| formula | space group | case | method | remark | result |
|---|---|---|---|---|---|
| dissociation of adsorbed SiH2OH into adsorbed SiHOH and H on Ru(10-11) | - | - | harmonic transition-state theory on r²SCAN+rVV10//rev-vdW-DF2 | the same calculation in rev-vdW-DF2 missed its lab check on barriers | log10 k_fwd (s⁻¹) at 200 °C 12.8; log10 k_fwd (s⁻¹) at 300 °C 12.8; log10 k_fwd (s⁻¹) at 400 °C 12.8; log10(k_rev/s⁻¹) at 300 °C, per site at unit coverages 9.6 |
| Si(001)-2x1 with a chemisorbed H layer | - | gain peak (mostly the antisymmetric B-H stretch of BH2 bonded to Ge and Si) in the infrared difference spectrum (after less before, reacting groups only, field normal to the surface, 20 cm-1 line width) of the step BH3(g) + H* → BH2* + H2(g) (at a surface Ge atom next to Si), simulation cell of 2.4 nm² | r²SCAN+rVV10 | not checked against measurements; the product may have lower forms | IR intensity increase ΔI per cell, as one line of the same peak height 6.4 km/mol |
| AlCTi2 | P6_3/mmc, hexagonal | Ni_{i} diffusion | optB86b-vdW on r²SCAN geometries | not checked against measurements | barrier to migration parallel to the (001) plane 0.65 eV; upper bound on the migration barrier for three-dimensional diffusion 5.73 eV; solution energy at the highest saddle point, relative to bulk Ni 0.61 eV |
| A-lanthanum oxide | - | Y-for-La substitution (Y_{La}), charge -1, spin 1/2, about Cs symmetry, nucleus: La with 7 O at 2.32 to 2.75 Å, 3.87 Å from the atom with the most spin | PBEsol on HSE06 geometries | the defect's images may have set the spin's place | net unpaired spin inside the atomic Voronoi polyhedron 0.009 electrons |
| tetragonal germanium dioxide | - | Hg-for-Ge substitution (Hg_{Ge}), N↑ − N↓ equivalent to 2 μB at q = 0 and 1 μB at q = -1 | HISS | such values missed their lab check | vertical emission energy for radiative capture of an electron by the defect in charge state 0 1.96 eV; vertical excitation energy from the defect level to the CBM, initial charge state -1 3.82 eV; vertical emission energy for recombination of a valence band hole with the defect in charge state -1 1.22 eV; optical ionization energy (vertical) for hole detrapping from charge 0 3.08 eV |
| ordered Hf0.5Zr0.5O2 | Pc, monoclinic | pair made of a W-for-Hf substitution and a C-for-O substitution (W_{Hf}–C_{O}), atomically ordered alloy, global-minimum geometry for each charge state q | r2SCAN | the supercell may bias an open shell's anisotropy; not checked against measurements | P_min (q = -1, E_F at VBM), lowest principal value of the elastic dipole tensor P_ij (P > 0 for expansion) 1.2 eV; middle eigenvalue of the elastic dipole tensor, charge state -1, E_F at the valence band maximum (positive for lattice expansion) 5.8 eV; maximum eigenvalue of the elastic dipole tensor P_ij for q = -1 and E_F = E_VBM (positive = expansive) 9.7 eV |
| gaseous GaC11H29OSi2, the monomer of Ga2(CH2SiMe3)4(OiPr)2 (CH2SiMe3 has SMILES C[Si](C)(C)[CH2-]) | - | from the crystal with space group P-1, 2 formula units per primitive cell, hypothetical packing copied from the In analogue | rev-vdW-DF2 | - | dipole moment magnitude 1.70 D |
| Al(N(CH3)2)2I adsorbed on the aluminum-terminated (110) face of D0₂₃-type ZrAl3 | - | - | detailed balance with unit sticking on r²SCAN+rVV10//rev-vdW-DF2 | the same calculation in rev-vdW-DF2 missed its lab check on binding energies; some starts fell apart, so it may be short-lived | log10 of the thermal desorption rate constant k_des in s⁻¹ at 200 °C -13.7; log10 of the thermal desorption rate constant k_des in s⁻¹ at 300 °C -7.9; log10 of the thermal desorption rate constant k_des in s⁻¹ at 400 °C -3.8 |
| O-deficient, Be-doped monoclinic Hf0.5Zr0.5O2 (P21/c), 3.12% of cation sites holding Be and 1.56% of O sites empty for charge neutrality | - | epitaxially strained to the (111) plane of the polar phase at +2% biaxial strain, in its own lowest-energy orientation, single Zr16Hf15BeO63 SQS | r2SCAN | not checked against measurements | calculated band gap E_g (counting any defect levels) 4.1 eV |
| amorphous indium gallium zinc oxide with an atomic ratio of In:Ga:Zn = 3:1:1 | - | O atom (neighbours Zn at 2.06 Å (which has 4 O), In at 2.14 Å (6 O), In at 2.20 Å (5 O), In at 2.22 Å (5 O); 2.68 Å from the defect) at an O vacancy (charge +2; the missing O was bonded to 2 In and 2 Zn; nearest metals Zn at 2.2 Å, In at 2.5 Å, Zn at 2.6 Å, In at 2.7 Å and Zn at 3.6 Å) | LAK ΔSCF on r²SCAN geometries | not checked against measurements; a learned potential made the glass; without the cell's charged background, about 0.2 eV higher per unit of positive charge | O 1s BE shift vs. mean O BE of the defect-free film 0.54 eV |
| oxygen interstitial (O_i) in amorphous In-Zn oxide with In:Zn = 1:1 | - | site hosting a peroxo group at defect charge 0, one O having Zn neighbors at 1.96 and 2.09 Å, its partner Zn at 2.06 Å and In at 2.13 Å | r2SCAN | a learned potential made the glass; not checked against measurements, and a related check on crystals missed; a single hole may be bound too weakly; one site in one model | (-/0) defect level below the bottom of the conduction band 0.30 eV; (2-/-) defect level below the bottom of the conduction band 0.39 eV; (-/0) defect level above the top of the valence band 0.53 eV; (2-/-) defect level above the top of the valence band 0.44 eV |
| clean AlN(10-10) surface | - | ordered monolayer of the thiol C2H6S (R-SH → RS* + H*, R = ethyl, H* on a surface anion), coverage 2.59 molecules nm⁻², 2 per surface cell | rev-vdW-DF2 | not checked against measurements | reaction energy per molecule relative to the uncoated surface and gas-phase molecules (negative = favorable) -3.12 eV; SAM formation energy per area vs the unfunctionalized surface and gas-phase precursor (favorable when negative) -8.1 eV/nm² |
| hydroxylated monoclinic HfO2(-111), with 2.3 terminal OH and 2.3 bridging OH per nm² | - | C atom (bonded to 3 H and Hf) of intact adsorbed HfCp2Me2, coverage 0.76 per nm² | HSE06 ΔSCF on r²SCAN+rVV10 geometries | not checked against measurements | core-level C 1s binding-energy shift (relative to C bonded to 3 H and Hf in gaseous HfCp2Me2) -0.12 eV |
| (0001) surface of β-Si3N4 covered with NH2 (6.0 nm⁻²) and NH (6.0 nm⁻²) | - | reaction N-SiH(NMe2)2* + NH2 → N-SiH(NMe2)(NMeCH2)* + NH3 (hydrogen abstraction by a radical; following N-H* + SiH(NMe2)3 → N-SiH(NMe2)2* + HNMe2; the grafted Si is bonded to one NH of the surface), simulation cell of area 1.50 nm² | rev-vdW-DF2//r²SCAN+rVV10 | not checked against measurements; no other adsorption site was searched | adsorption energy E_ads of the reactant (negative = exothermic) -0.27 eV |
| clean Cu(111) surface | - | N atom (in NO2; bonded to 2 O) of reacted HNO3 (split into NO2 (on Cu) and OH (on Cu)), coverage = 1.14/nm2 | RPBE ΔSCF on r²SCAN+rVV10 geometries | not checked against measurements; other products may be lower | N 1s BE shift from N with 3 bonded O neighbors in HNO3 vapor (WF of the adsorbate-free surface added) -8.88 eV |
| atomic nitrogen on the (110) surface of molybdenum precovered with 2.3 ethylcyclopentadienyl groups per square nanometer | - | A = 1.75 nm² | optB88-vdW//rev-vdW-DF2 | the same calculation in rev-vdW-DF2 missed its lab check on clean surfaces; the clean surface's cell may differ in width | weakening of adsorption relative to the clean surface (positive if weaker) 0.02 eV |
| gas-phase oxidative addition TaHCp2 + CH4 → TaH2(CH3)Cp2 | - | - | r²SCAN-D4//ωB97X-D3(BJ) | the same calculation in ωB97M-V missed its lab check on transition metals' reaction enthalpies; strong spin-orbit coupling is left out | enthalpy of reaction at 298 K -33.6 kJ/mol |
| the aqueous cleavage of the Si-O bond of Si(CH3)2F-OSiH3 (a cluster model of a low-k organosilicate) by water | - | 3 further explicit waters, in pure water, associative path | ωB97M-V/SMD//B3LYP-D4 | this method missed its lab check | Gibbs free energy barrier at 25 °C (largest rise from the reactants or any preceding minimum) 94.8 kJ/mol; log10 of the reaction rate per bond in 1/s from the Eyring equation for pure water at 25 °C -3.8 |
| GaAs | F-43m | Sn on Ga's site at the perfect screw dislocation, Burgers vector 1/2⟨110⟩, line along ⟨110⟩, core structure: glide set, reconstructed with a double period, one defect per 16.0 Å of line | HSE06 on r²SCAN geometries | not checked against measurements | thermodynamically stable defect charge state at the core, midgap Fermi level 1 e; lowest-formation-energy charge state in the bulk crystal, E_F at midgap 1 e; ε(+1/0) − E_VBM,bulk at the core 0.80 eV; ε(0/-1) − E_VBM,bulk at the core 0.99 eV |
| interstitial hydrogen in amorphous indium gallium zinc oxide (In:Ga:Zn = 5:1:3) | - | Fermi level at the conduction band edge, relative to ½H2 | HISS | a learned potential made the glass; the activation energy is too high, to judge by measurements | σ(E_f,min + E_m,LR) over samples, q = +1 0.10 eV |
| hydroxylated α-Al2O3(0001), with 15.3 bridging OH per nm² | - | surface O atom (bonded to H and 2 Al, and to Al of the adsorbate; level with the adsorbate-free surface's top heavy atom; one of 2 alike) beside the adsorbed product of the step O-H* + Al(OiPr)3 → O-Al(OiPr)2* + iPrOH, coverage 0.73 per nm² | r²SCAN ΔSCF on r²SCAN+rVV10 geometries | its lab check passed, but had no case like this; the product may have lower forms | binding energy E_b of the oxygen 1s level with respect to the vacuum level of the surface without adsorbates (calibrated to one measured line) 536.31 eV; O 1s BE shift from the substrate signal 2.07 eV; O 1s XPS shift due to initial-state effects, measured from the substrate's own peak 1.45 eV; final-state component of the O 1s CLS (referenced to the substrate line) 0.62 eV |
| F-43m phase of ZnTe with Cl-for-Te substitution at 6.25% of the Te positions (doping level 1.1×10²¹ cm⁻³) | - | ordered neutral dopants, r2SCAN+rVV10 lattice parameters of the pristine host, spin-orbit coupling neglected | r2SCAN | the same calculation in HSE06 missed its lab check; the sampled k-points may miss some valleys | increase in the optical gap ΔE_g,opt (undoped host, equal electron density in jellium) 0.759 eV; electron optical effective mass (undoped host, same electron concentration, jellium background) 0.282 m₀; unscreened free-carrier plasma energy of the undoped crystal with as many electrons and a uniform neutralising background 2.33 eV |
| transition state of the gas-phase protolysis Pt(MeCp)(CH3)2Cl + HCl → Pt(MeCp)(CH3)Cl2 + CH4 | - | step 2 of 2 on the singlet surface | ωB97X-D3(BJ) | - | H–C distance (bond formed in the reaction) 1.13 Å; MBO of the H–C bond that forms in the reaction 0.80 |
| h-boron nitride | - | pair made of a B vacancy and a Be-for-B substitution (V_{B}–Be_{B}), at the measured lattice, charge -1, spin 1/2, about C1 symmetry, nucleus: N with 2 B at 1.39 to 1.41 Å, with the most spin | HSE06 | - | p contribution to the site's PAW-sphere spin magnetisation 0.559 electrons |
| bare Ge(100), with buckled dimers (p(2×2)) | - | I atom (bonded to Hf) of intact adsorbed HfI4, coverage 0.78 per nm² | PBEsol ΔSCF on r²SCAN+rVV10 geometries | not checked against measurements; less sure, as electrons probably drifted into a level that the hole pulls down; a charge-transfer final state, so the main line may lie higher | I 3d5/2 core-level shift (CLS) from the line of I bound to Hf in gas-phase HfI4 -1.81 eV |
| polar orthorhombic (Pca21) HfO2 with Sr on 3.12% of the cation sites and Nb on 6.25% of the cation sites | - | stress-free, one quasi-random Hf29Nb2SrO64 cell | r²SCAN+rVV10 | - | average Bader charge per Nb atom 2.88 e; average Bader charge per Hf atom 2.73 e; average Bader charge per Sr atom 1.59 e; average Bader charge per O atom -1.35 e |
| O-deficient, Sc-doped monoclinic Hf0.5Zr0.5O2 (P21/c), 12.5% of cation sites holding Sc and 3.12% of O sites empty for charge neutrality | - | epitaxially strained to the (001) plane of the polar phase at +2% biaxial strain, in its own lowest-energy orientation, single Hf14Zr14Sc4O62 SQS | r²SCAN+rVV10 | not checked against measurements | energy difference from the polar Pca2_1 film, E − E_film(Pca2_1) -65.6 meV per formula unit |
| (101)-oriented alpha-cristobalite SiO2 with a silanol number of 4.9 OH/nm2 (all single silanols) | - | reaction Si-O-H* + SiCl4 → Si-O-SiCl3* + HCl (next cycle's ligand exchange; following O-H* + SiCl4 → O-SiCl3* + HCl and then O-SiCl3* + H2O → O-SiCl2(OH)* + HCl and then O-SiCl2(OH)* + H2O → O-SiCl(OH)2* + HCl and then O-SiCl(OH)2* + H2O → O-Si(OH)3* + HCl; the grafted Si is bonded to one O of the surface), simulation cell of area 1.63 nm² | HSE06-D3(BJ)//r²SCAN+rVV10 | - | calculated E_LUMO − E_HOMO of the thin slab before the step (surface states counted) 7.65 eV; ε_HOMO of the starting slab relative to the vacuum level -8.90 eV; vacuum-referenced LUMO level of the slab prior to the reaction -1.25 eV; calculated E_LUMO − E_HOMO of the thin slab in the TS configuration (surface states counted) 6.27 eV; calculated final-state band gap E_g of the thin slab (with surface states, without any gas-phase product) 7.57 eV; highest occupied orbital energy E_HOMO of the reacted slab (vacuum level at zero, any gaseous product desorbed) -9.20 eV |
| Al2Sc | Fd-3m, cubic | added Sc atom, on an Al site, having kicked out the Al atom | PBEsol + defect scattering theory | not checked against measurements; less reliable, as a host atom has left its site | dilute-limit defect resistivity per at.% 49.6 μΩ cm per at.% |
| amorphous Ga-Zn-O with Ga:Zn = 5:1 | - | Ga atom (bonded to 5 O; 2.66 Å from the defect) at interstitial H (charge +1; as a hydroxyl; nearest metals Ga at 2.3 Å, Ga at 2.4 Å, Ga at 2.7 Å, Ga at 2.9 Å and Ga at 3.1 Å) | LAK on r²SCAN geometries | such values missed their lab check; a learned potential made the glass | ⁷¹Ga C_Q -22.8 MHz |
| adsorbed Pd atom (Pd_ad) on free-standing monolayer 1T-ZrSe2 | - | - | rev-vdW-DF2 | not checked against measurements | E^f[D^0] with fcc Pd as the Pd reservoir 0.40 eV |
| (111)-oriented polar orthorhombic HfO2 (space group Pca2_1) between short-circuited (0001)-oriented ruthenium electrodes | - | 6 cation planes thick, hcp Ru strained to fit the film, abrupt single-domain model, polarization counted from cubic fluorite, with 1/2 F added for each outermost cation at its top interface, polarized toward the top interface, at the interface that the polarization points toward | r²SCAN+rVV10 | not checked against measurements | areal density of contacts between fluorine in the film and ruthenium in the electrode 4.5 per nm²; minimum d(F–Ru) across the interface (film F, electrode Ru) 2.06 Å; average F–Ru contact length (F in the film, Ru in the electrode) 2.09 Å; areal density of contacts between oxygen in the film and ruthenium in the electrode 6.7 per nm²; minimum d(O–Ru) across the interface (film O, electrode Ru) 2.19 Å; average O–Ru contact length (O in the film, Ru in the electrode) 2.30 Å |